Computed values

PBEsol run on Ni7Cu [Fm-3m] finished: spin polarisation near the Fermi level = -73.12 %, largest spin moment on one atom = 0.614 μB
LDA run on SnCa₂GeTe₄ [P2/m, No. 10] (remark: without LO-TO splitting) finished: top optical phonon = 204 cm⁻¹
PBEsol run on K2NiF4-type calcium orthosilicate, (100) in-plane biaxial strain of +1% (remark: without LO-TO splitting) finished: top optical phonon = 758 cm⁻¹
PBEsol run on TaW₃ [Ama2, No. 40] finished: resistivity at 300 K = 30.5 μΩ cm